1. cubic In2Ni6N [Fm-3m], neutral nickel-site vacancy, 36-atom cell, from the pure elements: GGA-PBEsol defect formation energy 0.8 eV
2. cubic AlPtHfLi [F-43m], substitutional zinc on the aluminum site, 1 in 8: optB88-vdW theoretical width of the largest electronic gap close to E_F 1.357 eV, theoretical electronic gap between occupied and empty levels 0.000 eV
3. orthorhombic CuGeO3 [Pmma], N substituting for O (3-fold site), 1 in 18: r2SCAN+D3(BJ) (remark: not the ground state) highest spin magnetic moment among all atomic sites 0.765 μ_B
4. (010) orthorhombic MoWGe4 surface [Cmmm], 8.2 Å film: r2SCAN meta-GGA ⟨d_NN⟩ 2.646 Å, z_max − z_min of the slab's atomic positions 6.713 Å, minimum nearest-neighbour distance 2.630 Å
5. V6WMo [P4/mmm], neutral V vacancy (site 3 of 3), 32-atom cell, from the pure elements: r2SCAN+SOC (remark: doubtful: it includes the strain energy of another functional's geometry) defect formation energy 3.0 eV
6. (110) cubic Al2CuNi surface [Fm-3m], 4.1 Å film: GGA-PBEsol work function φ 4.7 eV
7. hexagonal Nb3ZrN4 [P-6m2], neutral zirconium on the niobium site (site 1 of 2), 32-atom cell, from the pure elements: r2SCAN+SOC defect formation energy -1.1 eV
8. monoclinic Ge11Si5 [Cm], neutral germanium-site vacancy (site 8 of 11), 48-atom cell: SOGGA11 (remark: doubtful) net spin magnetic moment per cell 0.010 μ_B, highest spin magnetic moment among all atomic sites 0.001 μ_B
9. monoclinic Cr2PdNiNa4F14 [C2/m]: GGA-PBEsol mean Ni–neighbor distance (6 nearest neighbors) 1.960 Å, mean Pd–neighbor distance (6 nearest neighbors) 2.148 Å
10. CdGeN2 [Pna21]: DFT-LDA theoretical band-gap energy 1.1 eV
11. ZrRhZnIn [F-43m], neutral Zn vacancy, 32-atom cell, from the pure elements: AM05 (remark: doubtful: it includes the strain energy of another functional's geometry) defect formation energy 0.6 eV
12. (100) tetragonal TiMgLi2O4 surface [I-4m2], 10.1 Å film: HSE06 hybrid DFT theoretical band-gap energy 3.6 eV
13. rhombohedral chromium disulfide (CrS2) [R3m], 2D sheet, 2 layers: HSE06+D3 electron affinity 4.8 eV
14. Au4In3SnSb4 [Cm], Ge substituting for In (next to 4 Au, 3 Sb and 3 Sn), 1 in 9: PET-OMat-S (machine-learned potential) substitutional energy 0.4 eV
15. tetragonal cadmium germanium arsenide (CdGeAs2) [P-4m2]: vdW-DF3-opt1 DOS near E_F (about ±0.4 eV) 0.252 states/eV per atom
16. tetragonal Pd5MnAs [P4/mmm], neutral palladium-site vacancy (11-fold site), 28-atom cell, from the pure elements: PET-OMat-S (machine-learned potential) defect formation energy 1.3 eV
17. tetragonal NiPt2Fe3 [P4/mmm]: HISS total magnetic moment per atom 1.8 Bohr magnetons per atom
18. (100) tetragonal Ni3Rh4Ge surface [I4/mmm], 5.7 Å film: vdW-DF-C09 DOS near E_F (about ±0.2 eV) 1.741 states/eV per atom, spin polarization ratio near the Fermi energy -16.72 %, highest spin magnetic moment among all atomic sites 0.555 μ_B
19. monoclinic Bi3SbTe2 [C2/c]: HSE06 hybrid DFT DOS near E_F (about ±0.4 eV) 0.534 states/eV per atom
20. LiPF6 [Fm-3m], (001) surface, 14.6 Å film: HSE06 hybrid DFT IP 11.5 eV
21. CaYAgIn [F-43m]: r2SCAN+D3(BJ)-ATM DOS near E_F (about ±0.4 eV) 0.481 states/eV per atom
22. trigonal Al11MgN8As4 [P3m1], far pair: r2SCAN meta-GGA DOS near E_F (about ±0.4 eV) 0.070 states/eV per atom, pair interaction energy E_int (negative values indicate attraction) -0.075 eV
23. Pt2Ni3CuAl6 [Amm2], Au substituting for Pt (next to 8 Al, 1 Cu, 1 Ni and 4 Pt), 1 in 4: optB88-vdW DOS near E_F (about ±0.4 eV) 0.301 states/eV per atom
24. cubic AlAg [Fd-3m]: GGA-PBEsol DOS near E_F (about ±0.4 eV) 0.352 states/eV per atom